Calculated properties

ωB97M-V/SMD//B3LYP-D4 gives the reaction In(OH)₂(H₂O)-PH₂ + CH3COOH (aq, In-P cleavage, InP cluster model) (3 additional explicit water molecules, 1 M etchant, pathway in which the metal first binds the incoming group) (remark: this method missed its lab check; includes the metal's uptake of water; the metal may hold too few waters) an electronic energy change from the isolated reactants to the fourth TS (cleavage of the indium–oxygen bond) of -52.1 kJ/mol, an electronic energy of the fourth intermediate relative to the separated reactants (with the bond whole and a new group other than water on the metal) of -66.7 kJ/mol, an electronic energy change from the separated reactants to the fifth transition state (indium–phosphorus bond cleavage) of -60.0 kJ/mol and an electronic energy of the post-reaction complex with respect to the separated reactants of -75.9 kJ/mol.